crystal, space group, case, functional, computed band-gap energy [eV], observed
MgIrAgAl, "F-43m, No. 216", -, r²SCAN, 0.0, -
YPt2Al, P63/mmc, -, WC, 0.0, -
ordered Ti2Ge0.5Si0.5, "I422, No. 97", -, HSE12, 0.0, -
ordered Sn0.125Si0.875, "I-42m, No. 121", -, r²SCAN, 0.6, -
CsCuC2, "P4/mmm, No. 123", -, QSGW, 4.7, -
CoPdPt2Ni4Ge2Si2, "I4mm, No. 107", -, DFT-LDA, 0.0, -
GaPS2Se2, "P1, No. 1", -, r²SCAN+D3(BJ)-ATM, 2.2, -
AcSBr, "P4/nmm, No. 129", uniaxially strained by -2.4% along [001], HSE, 4.2, -
SO3, P21/c, -, r²SCAN+D3(BJ), 6.2, -
D019 WIr3, -, -, HISS, 0.0, -
TaZr2MoP4, "Pmm2, No. 25", -, AM05, 0.0, -
MnFeZn4, P4/mmm, -, DFT-LDA, 0.0, -
Mg2Co3As, "R-3m, No. 166", -, HSE, 0.0, -
SrBi2O4, "R-3m, No. 166", -, CAM-B3LYP, 5.8, -
ordered In0.5Ga0.5P0.5Sb0.5, "R3m, No. 160", at the lattice parameters of InAlPSb, HSE, 0.0, -
Zn3CdO2SeS, P1, -, SCAN0, 2.7, -
zinc-blende GaN, F-43m, -, DSH, 3.4, "band gap = 3.23 eV (cubic, 300 K)"
Fe2Si, P-3m1, +0.5% biaxial strain in the (0001) plane, PBEsol+DMFT, 0.0, -
Rb2Zn2OSe2, "C2/m, No. 12", -, r²SCAN+D4, 2.5, -
InGa5ScSb7, "R3m, No. 160", -, revPBE0+SOC, 1.0, -
CaCo3B2, "P6/mmm, No. 191", -, HSE, 0.0, -
ordered Sc0.25In0.25Al0.5N, "P-4m2, No. 115", "biaxial ε∥ = -1.2%, (100) plane", HSE, 3.1, -
B3NP2, "Imm2, No. 44", uniaxially strained by +2.4% along [001], HSE, 1.6, -
NbPt2, Immm, -, HISS, 0.0, -
Fr2BaCl4, "I4/mmm, No. 139", -, PBE0, 6.3, -
KNa3Pt2H4, P-4m2, -, MGGAC, 1.6, -
antiperovskite Mg3NAs, "Pm-3m, No. 221", -, PBEsol0, 3.0, -
MgCd2S3, "Immm, No. 71", -, HSE, 1.6, -
β-SiC, -, "+1.5% biaxial strain in (110), no Poisson relaxation", r²SCAN, 1.6, "unstrained SiC (β (cubic, diamond-type), F-43m): band gap = 2.2 eV"
TiRhAg2, "I4/mmm, No. 139", at 1.5 GPa, HSE, 0.0, -
Ga2BP3, "P3m1, No. 156", uniaxially strained by +1.2% along [0001], HSE, 1.6, -
ordered HgS0.25Se0.5Te0.25, "P-4m2, No. 115", -, GAM, 0.0, -